Within ωB97M-V//r²SCAN+rVV10, the reaction O-H* + Ru(tmm)(CO)3 → O-Ru(CO)3(tmm·H)* (Ru(tmm)(CO)3 = tricarbonyl(trimethylenemethane)ruthenium) at a full inhibitor layer of butyltrihydroxysilane (bound by Si(nBu)(OH)3 + H* → SiC4H11O2* + H2O; 2.8 per nm²) on amorphous SiO2 with 4.1 OH per nm² (1.45 nm² cell) (remark: not checked against measurements; one patch of a glass that a learned potential made; the slab has a lower form) is found to have a ΔE, separated reactants → adsorbed products of -0.47 eV.
Within optB88-vdW//rev-vdW-DF2, on Ru(10-15), the step Ru(cyclo-C(CH2CH2)CHCHCHCHCH)(CH2CHCHCH2)(a) → Ru(CH2CHCHCH2)(a) + cyclo-C(CH2CH2)CHCHCHCHCH(a) (remark: this method puts whole depositions too far uphill; a bond is so stretched that an adsorbate may be little more than its pieces) is found to have a reaction energy with each species adsorbed separately of -0.58 eV.
Within rev-vdW-DF2, the dissociation of adsorbed NH2N into adsorbed NH2 and N on Mo/N-terminated β-Mo2N(001) (remark: not checked against measurements) is found to have a reaction energy with each species adsorbed separately of -1.78 eV.
Within rev-vdW-DF2, the reaction (Cp)* → cyclo[CCHCHCHCH]* + H* on Ru/Si-terminated CsCl-type RuSi(110) (remark: not checked against measurements) is found to have a reaction energy with each species adsorbed separately of 0.36 eV.
The reaction SiMe3(NMe2) → SiC4H12N* + CH3* (SiMe3(NMe2) = (dimethylamino)trimethylsilane) on Mo(110) (clean surface) (1.12 nm² periodic slab model) was studied in r²SCAN+rVV10 (remark: not checked against measurements), where its ΔE, separated reactants → adsorbed products, annealed surface equals -2.36 eV.
Cl atom transfer from adsorbed SiH2Cl to the Si-terminated CoSi2(111) surface, leaving SiH2* was studied in optB88-vdW//rev-vdW-DF2 (remark: not checked against measurements), where its reaction energy with each species adsorbed separately equals 0.08 eV.
the dissociation of adsorbed HI into adsorbed H and I on Co/Si-terminated CoSi(100) was studied in r²SCAN+rVV10//rev-vdW-DF2 (remark: not checked against measurements; the slab's lower magnetic state isn't used), where its reaction energy with each species adsorbed separately equals -1.12 eV.
Within optB88-vdW//rev-vdW-DF2, the reaction hfac* → CF2C(O)CHC(CF3)O* + F* on Cu(111) (hfac: hexafluoroacetylacetonate) (remark: not checked against measurements) is found to have a reaction energy with each species adsorbed separately of 0.12 eV.
Within r²SCAN+rVV10//rev-vdW-DF2, the reaction CH3C* → CH3* + C* on Ni(111) (remark: not checked against measurements) is found to have a reaction energy with each species adsorbed separately of 0.86 eV.
the reaction Sc(CH3C(CH2)CH3)Br2* → ScBr2* + CH3C(CH2)CH3* on Al/Sc-terminated Al3Sc(111) was studied in RPBE//rev-vdW-DF2 (remark: this method puts whole depositions too far uphill), where its reaction energy with each species adsorbed separately equals 0.31 eV.
Within optB88-vdW//rev-vdW-DF2, the reaction Ti(CH3CH(CH3)O)3(CH3C(CH3)O)* → Ti(CH3CH(CH3)O)3* + CH3C(CH3)O* on Al-terminated γ-TiAl(110) (remark: this method puts whole depositions too far uphill) is found to have a reaction energy with each species adsorbed separately of 0.13 eV.
SiH3N(CH3)2(a) → N(CH3)2(a) + SiH3(a) at the Si-terminated TaSi2(10-12) surface was studied in optB88-vdW//rev-vdW-DF2 (remark: not checked against measurements), where its reaction energy with each species adsorbed separately equals -0.37 eV.
Within HSE06-D3(BJ)//r²SCAN+rVV10, the etch step *OH + *OH → *O + H2O(g) (H2O forming from OH and a neighbouring OH; once the site has reacted with 2 HBr) on bare (110) surface of rutile TiO2 (in-plane supercell area: 1.15 nm2) (remark: not checked against measurements; sensitive to the slab's thickness; the initial surface may have a lower form) is found to have an energy change of reaction through to fully separated products of 2.26 eV and an energy of reaction to the adsorbed products, desorption energy not included of 0.58 eV.
the surface reaction CHNH_ads → HCN_ads + H_ads on NiSi(010) terminated by both Ni and Si atoms (axis convention b < a < c) was studied in r²SCAN+rVV10//rev-vdW-DF2 (remark: not checked against measurements), where its reaction energy with each species adsorbed separately equals 0.20 eV.
Within r²SCAN+rVV10//rev-vdW-DF2, CHNH2(a) → NH2(a) + CH(a) at the Si-terminated NbSi2(10-12) surface (remark: not checked against measurements; the surface itself rearranges) is found to have a reaction energy with each species adsorbed separately of -1.52 eV.
Within rev-vdW-DF2//r²SCAN+rVV10, the reaction Cl* + PH2(tBu) → PH(tBu)* + HCl (PH2(tBu) = (tert-butyl)phosphine) on 2×1-reconstructed Si(100) with both atoms of each dimer terminated by one Cl apiece (1.18 nm² periodic slab model) (remark: not checked against measurements) is found to have a ΔE, separated reactants → adsorbed products of 0.27 eV, an energy of the separated products relative to the separated reactants of 0.48 eV and a desorption energy of the gaseous by-product of 0.21 eV.
Within RPBE//rev-vdW-DF2, breakdown of CHNH2* into NH2* and CH* on an Ir(111) surface carrying a preadsorbed F layer of 9.7 atoms per nm² (periodic surface cell of 1.03 square nanometres) (remark: not checked against measurements) is found to have a reaction energy with each species adsorbed separately of 0.39 eV.
Within RPBE//rev-vdW-DF2, the reaction CF3C(O)2CHC(CF3)O* → hfac* + O* on Rh(211) (hfac: hexafluoroacetylacetonate) (remark: not checked against measurements) is found to have a reaction energy with each species adsorbed separately of -1.10 eV.
the reaction cod* → cyclo[CH2CH2CHCHCH2CHCHCH]* + H* on Al/Ir-terminated IrAl(110) (cod: 1,5-cyclooctadiene) was studied in optB88-vdW//rev-vdW-DF2 (remark: not checked against measurements), where its reaction energy with each species adsorbed separately equals 0.05 eV.
Within optB88-vdW//rev-vdW-DF2, the bond scission of adsorbed BH2F that gives BHF* and H* on tungsten (110) (remark: not checked against measurements) is found to have a reaction energy with each species adsorbed separately of -0.33 eV.
Within optB88-vdW//rev-vdW-DF2, SiBr3N(CH3)2* decomposition to SiBr2N(CH3)2* + Br* on the Si termination of C49-TiSi2(021) in the a < c < b cell setting (remark: not checked against measurements) is found to have a reaction energy with each species adsorbed separately of -1.13 eV.
Within r²SCAN+rVV10//rev-vdW-DF2, the reaction Ni(CH3C(O)CHC(CH2)O)(acac)* → Ni(acac)* + CH3C(O)CHC(CH2)O* on Si-terminated NiSi2(111) (acac: acetylacetonate) (remark: this method puts whole depositions too far uphill) is found to have a reaction energy with each species adsorbed separately of -0.58 eV.
Within rev-vdW-DF2//r²SCAN+rVV10, the ligand transfer F* + AlCl(CH3)2 → Cl* + AlF(CH3)2, which hands Cl to a top In atom (originally bonded to 6 F) on (01-12) facet of InF3 (in-plane supercell area: 1.17 nm2) (remark: not checked against measurements; other bonds change too) is found to have a net reaction energy including product desorption, relative to the separated reactants of -0.31 eV, a reaction energy to the adsorbed products, referenced to the separated reactants, excluding desorption of -2.78 eV and a product desorption energy of 2.47 eV.
Within r²SCAN+rVV10, the reaction O-H* + MoOF4 → O-MoOF3* + HF on hydroxylated m-ZrO2(-111) with 4.5 bridging OH/nm² (1.33 nm² periodic slab model) (remark: not checked against measurements; other bonds change too) is found to have an energy of the separated products relative to the separated reactants of -2.24 eV and a desorption energy of the gaseous by-product of 0.93 eV.